DFT results

| compound | symmetry | functional | high-frequency dielectric constant ε_∞ (r2SCAN) |
|---|---|---|---|
| Sn2BeMgP4 | I-4, No. 82 | DFT-r2SCAN | 9.15 |